Compound  Symmetry  Method  net spin moment [μ_B/atom]
Zn₄Sb₇AsO₁₆  Pm, monoclinic  r²SCAN+rVV10  0.00